DFT results

Calculations on perovskite CaRuO$_{3}$ with r2SCAN yield a ρ of 5.55 g/cm³, a decomposition energy ΔE$_{d}$ (compound minus competing phases) of -30 meV/atom, an E$_{coh}$ per atom of 5.45 eV/atom and a density of states at the Fermi level of 0.37 per eV per atom. Calculations on tetragonal Mn$_{2}$RhSn in I$\bar{4}$m2, #119 with PBEsol+DMFT at 600 K with a fixed double counting yield a magnetic-ion character at the poorer band edge in DMFT, set to 0 if gapless or if a wide band determines the gap of 0.00 % and a DMFT lasting moment m averaged over the Mn sites of 3.52 μB. With HSE06, we obtain for V2O3 in Ia-3 a formation energy of -2.8 eV/atom. Measurements on V2O3 (R-3c) find a formation enthalpy of -296 kcal/mol (298 K). Calculations on the (130) surface plane of Li$_{2}$PbO$_{3}$ in C2/c, #15 with r2SCAN yield a γ$_{surf}$ of 1.0 J m⁻².